| Crystal | Symmetry | Functional | Result |
|---|---|---|---|
| CeBrCl₂ | No. 11 | r²SCAN+U | magnetic moment 0.2 μB/atom |
| Ca₂Pd₆GeB | No. 166 | r²SCAN | electrons per atom (filled shells, Pd 4d) 9.4; band centre from the Fermi level (filled shells, Pd 4d) -3.16 eV; electrons per atom (filled shells, Ge 4s) 1.4; band centre from the Fermi level (filled shells, Ge 4s) -9.32 eV; electrons per atom (filled shells, Ge 4p) 3.1; band centre from the Fermi level (filled shells, Ge 4p) -3.37 eV |
| LaYInGa | P4mm | r²SCAN | colour CIELAB (L*) 83; colour CIELAB (a*) -1; colour CIELAB (b*) 2; colour CIELAB (C*) 2 |
| Y3MgIn2 | Cmmm | r²SCAN | resistivity times mean free path along worst axis 46.2 ×10⁻¹⁶ Ω m² |